r2SCAN+rVV10 gives Ba$_{2}$BiBr in R-3m a ΔH$_{f}$ of -1.70 eV/atom.
GGA-PBEsol predicts that Mn$_{3}$Al$_{2}$C in P4$_{1}$32 has a ΔH$_{f}$ of -0.17 eV/atom.
r²SCAN predicts that CoNi$_{2}$Be$_{3}$ in P-3m1 has a ΔH$_{f}$ of -0.41 eV/atom.
r2SCAN+rVV10 gives LuAg3Br6 in P321 a ΔH$_{f}$ of -1.06 eV/atom.